Computed values

Mo2S7Zn (P-42_1m); r²SCAN+rVV10; mass density: 2.87 g/cm³; formation energy ΔEcp relative to the most competing phases: 389 meV/atom; cohesive energy (E_coh): 3.92 eV per atom
LiN2Ta (R-3m); r²SCAN; mass density: 8.61 g/cm³; cohesive energy (E_coh): 6.01 eV per atom
C11b PdTi2; r²SCAN+rVV10; mass density: 7.09 g/cm³; formation energy ΔEcp relative to the most competing phases: -31 meV/atom; cohesive energy (E_coh): 5.21 eV per atom; electronic DOS g(EF): 0.57 per eV per atom
Ga12Mg11O44Y10 (P-1); r²SCAN; mass density: 4.82 g/cm³; formation energy ΔEcp relative to the most competing phases: 46 meV/atom; cohesive energy (E_coh): 5.76 eV per atom